First-principles data

We ran ωB97M-V//r²SCAN+rVV10 on the etch step (*O)Si(CH3)3 + HF(g) → *OH + SiF(CH3)3(g) (HF breaking the last Si-O back bond) on trimethylsilyl-passivated SiO₂ (101) surface (α-cristobalite model) with 2.4 ≡Si-O-SiMe3 and 2.4 OH per nm² (lateral cell area of 1.63 nm²) (remark: r2SCAN+rVV10 missed its lab check on barriers) and found that its E(TS) − E(adsorbed state) is 1.30 eV, its transition state energy with respect to the separated reactants is 0.77 eV and its reverse barrier from the adsorbed products is 1.61 eV.

We ran HISS + transition-state theory with r²SCAN prefactors on low-density amorphous InGaZnO₄ (mass density 4.75 g/cm³) containing an H_i defect (independent structural model 7 with 168 atoms) (remark: a learned potential made the glass; the activation energy is too high, to judge by measurements) and found that its E_a of defect diffusion in charge state +1, 100–400 °C is 1.65 eV and its log10 of the diffusion pre-exponential factor D_0 in cm²/s, charge state +1, 100 to 400 °C is -1.3.